{"formula": "hexagonal CsBrCl2", "sg": "P63/mmc, No. 194", "case": "(0001) biaxial strain, ε_∥ = +3%, ε_⊥ = 0", "xc": "GGA-PBEsol", "remark": "doubtful", "hole effective mass m_h* harmonically averaged over directions [m_0]": 2.357}
{"formula": "tetragonal TaAg2LiSe4", "sg": "I-4, No. 82", "case": "-1.5% uniaxial strain parallel to [100]", "xc": "GLLB-SC", "remark": "doubtful", "hole effective mass m_h* harmonically averaged over directions [m_0]": 0.964}
{"formula": "trigonal MnNaKCl6", "sg": "P312, No. 149", "xc": "GGA-PBEsol", "remark": "doubtful", "hole effective mass m_h* harmonically averaged over directions [m_0]": 5.090}
{"formula": "monoclinic SnZrCa2O6", "sg": "Pm, No. 6", "xc": "GGA-PBEsol", "remark": "doubtful", "hole effective mass m_h* harmonically averaged over directions [m_0]": 1.629}
{"formula": "rhombohedral ScGe3O6H3", "sg": "R3m, No. 160", "xc": "GLLB-SC", "remark": "doubtful", "hole effective mass m_h* harmonically averaged over directions [m_0]": 5.195}
{"formula": "γ-TeO2", "case": "shear strain of +2.25% between the [010] and [100] directions", "xc": "GLLB-SC", "hole effective mass m_h* harmonically averaged over directions [m_0]": 3.832}
{"formula": "triclinic C6H4FNO2", "sg": "P-1, No. 2", "case": "P = 1.5 GPa", "xc": "LDA", "hole effective mass m_h* harmonically averaged over directions [m_0]": 2.611}
{"formula": "tetragonal Pb2TiCaO6", "sg": "P4mm, No. 99", "case": "(001) plane strained biaxially by +0.75%", "xc": "GLLB-SC", "hole effective mass m_h* harmonically averaged over directions [m_0]": 0.870}
{"formula": "C7BrF4N", "sg": "Pna21", "case": "at 3 GPa", "xc": "r2SCAN+D3(BJ)", "hole effective mass m_h* harmonically averaged over directions [m_0]": 2.315}
{"formula": "Na2BaSrB2O6", "sg": "Cm", "case": "-1% biaxial strain in the (100) plane", "xc": "r²SCAN", "remark": "doubtful", "hole effective mass m_h* harmonically averaged over directions [m_0]": 2.124}
{"formula": "trigonal Hf2PbSr3O9", "sg": "P-3m1, No. 164", "xc": "MS-PBEl", "hole effective mass m_h* harmonically averaged over directions [m_0]": 1.270}
{"formula": "monoclinic AlTe", "sg": "C2/m, No. 12", "xc": "r²SCAN", "hole effective mass m_h* harmonically averaged over directions [m_0]": 0.541}